DFT results

* dehydrated a-SiO₂ (strained, exposed Si sites, 1.4 free OH nm⁻²), C atom (in C3H9Si; bonded to 3 H and Si; one of 3 alike) of the adsorbed product of the step O-H* + SiMe3(NMe2) → O-SiMe3* + HNMe2, adsorbed at a surface density of 0.69 × 10¹⁴ per cm²: r2SCAN on r2SCAN+rVV10 geometries (remark: one small patch, and a learned potential made the glass; the surface is metastable, as it has a lower form; the product may have lower forms) Bader atomic charge q(C) in the electronic ground state -0.77 e, final-state partial charge on C from Bader analysis, including the charge of the core hole -1.37 e, number of electrons gained by the adsorbate on core-hole formation from Bader analysis, which overestimates the charge transfer 0.06, CLS_max − CLS_min for C 1s over like atoms (initial state) 0.08 eV
* pristine ruthenium (0001) substrate, C atom (in C2H5Ga; bonded to 2 H, C and Ga) of reacted GaEt3 (split into C2H5Ga (on Ru) and 2 × C2H5 (on Ru)), adsorbed at a surface density of 0.99 × 10¹⁴ per cm²: r2SCAN on r2SCAN+rVV10 geometries (remark: other products may be lower) Bader atomic charge q(C) in the electronic ground state -0.33 e, final-state partial charge on C from Bader analysis, including the charge of the core hole -1.16 e, number of electrons gained by the adsorbate on core-hole formation from Bader analysis, which overestimates the charge transfer 0.84